First-principles data

formula	space group	case	functional	remark	result	expt.
RbLiMoO₄	#9	Pb replacing Li, 1-in-4 replacement	HSE06 hybrid DFT	-	theoretical largest spacing between adjacent energy levels near the Fermi level 3.154 eV; theoretical energy of the lowest unoccupied state relative to the highest occupied state 1.477 eV; total spin moment per cell 1 μB; max. atomic spin moment m_s 0.479 μB	-
In₂AlP₃	#20	neutral In-on-Al antisite defect, 24-atom host supercell	r2SCAN meta-GGA	-	average outward relaxation of the first-neighbor shell around the defect 0.136 Å; maximum change in position of a host atom 0.143 Å	-
4H-ZnS	-	Sn replacing S (site 1 of 2), 1-in-16 replacement	HSE06 hybrid DFT	doubtful	theoretical largest spacing between adjacent energy levels near the Fermi level 0.504 eV; total spin moment per cell 0.500 μB; max. atomic spin moment m_s 0.161 μB	undoped ZnS (4H, P63mc): band gap 3.85 eV
Ti₃Ga₂O	#213	Pb replacing Ga, 1-in-8 replacement	rev-vdW-DF2	doubtful: it includes the strain energy of another functional's geometry	substitution energy E_sub 2.2 eV	-
MnAl	#221	(110) surface, 6.2 Å thick film	r2SCAN meta-GGA	-	specific surface energy 1.5 J/m²	-
triclinic CaGe₂O₅	-	W replacing Ca, 1-in-4 replacement	r2SCAN meta-GGA	doubtful: the result may have an error that comes from the set-up or the analysis	mean dopant–neighbour distance over the 8 closest atoms 2.424 Å	-
Mg2Sc2Ir4B	I4/mmm	(101) surface, 14.0 Å film	GAM	doubtful: it includes the strain energy of another functional's geometry	specific surface energy 1.6 J/m²	-
SrZn₂Ge₂	#129	(100) surface, 8.7 Å thick film	r2SCAN+SOC	-	DOS within ~0.2 eV of E_F 0.303 states/eV per atom	-
Cu₃Au₅	#38	-	r2SCAN meta-GGA	-	average nearest-neighbor distance around Au (CN = 12) 2.805 Å	-
Sn2Se3	R-3c	(0001) surface, 6.5 Å film	r2SCAN meta-GGA	-	specific surface energy 0.0 J/m²	-
LiFePb₂O₆	#146	neutral Pb-on-Fe antisite defect, 40-atom host supercell	HSE06 hybrid DFT	-	DOS within ~0.4 eV of E_F 0.056 states/eV per atom; spin polarization ratio near the Fermi energy -6.08 %; total spin moment per cell 2.953 μB; max. atomic spin moment m_s 0.989 μB	-
Y₄Zn₂SnSiN₈	#8	-	r2SCAN meta-GGA	-	effective mass of electrons 0.27 m₀	-